First-principles data

When Sn2Ga2Ca2O9 (Pbcn, no. 60) is calculated with r²SCAN, the energy above hull is 0.0 meV/atom, the cohesive energy is 5.17 eV/atom, the density is 5.26 g/cm³ and the formation energy with spin-orbit coupling is -2.375 eV/atom. When Cs2B12Cl12 (cesium dodecachlorododecaborate) (Fm-3, no. 202) is calculated with r²SCAN+rVV10, the electrons per atom (filled shells, Cs 5p) is 6.0, the band centre from the valence band top (filled shells, Cs 5p) is -6.56 eV, the electrons per atom (filled shells, B 2p) is 2.3, the electrons per atom (filled shells, Cl 3p) is 5.3 and the band centre from the valence band top (filled shells, Cl 3p) is -2.30 eV. We ran r²SCAN+rVV10 on RuAgF7 (P21/c, no. 14) and found that its bulk over shear modulus is 2.61, its longitudinal sound speed is 2.86 km/s, its transverse sound speed is 1.44 km/s, its mean sound speed is 1.62 km/s, its Debye temperature is 202 K and its minimum lattice thermal conductivity is 0.56 W/(m K). We ran r²SCAN on Hf3Ir2In3 (P-62m) and found that its resistivity times mean free path along worst axis is 53.7 ×10⁻¹⁶ Ω m². We ran r²SCAN on PdZnAg2F6 (P21/c, no. 14) and found that its elastic constant (C11) is 99.8 GPa, its elastic constant (C12) is 71.8 GPa, its elastic constant (C13) is 63.2 GPa, its elastic constant (C22) is 99.2 GPa, its elastic constant (C23) is 53.3 GPa and its elastic constant (C33) is 80.6 GPa. We ran r²SCAN+rVV10 on CeAg2Rb3Cl9 (P-3m1, no. 164) and found that its volume is 29.5 Å³/atom. When SrPt2Zn2 (P4/nmm) is calculated with r²SCAN, the colour CIELAB (L*) is 82, the colour CIELAB (a*) is 1, the colour CIELAB (b*) is 7 and the colour CIELAB (C*) is 7. We ran r²SCAN+rVV10 on Al2Se3 (aluminum selenide) (I41md, no. 109) and found that its hole mass (in the ab plane) is 0.74 m_e and its hole mass (along c) is 3.4 m_e. We ran HSE on K3SiTe3 (C2/m, no. 12) and found that its calculated band gap is 2.62 eV. We ran r²SCAN on Zn6P5 (R-3c, no. 167) and found that its mean interband ε2 from 800 to 2500 nm is 6.7. We ran r²SCAN on Pd3Ni7 (C2/m, no. 12) and found that its mean Bader basin volume (Ni) is 10.8 Å³ and its mean Bader basin volume (Pd) is 14.7 Å³. We ran HSE on InSb2O4Cl (P4/mmm, no. 123) and found that its calculated band gap is 1.98 eV.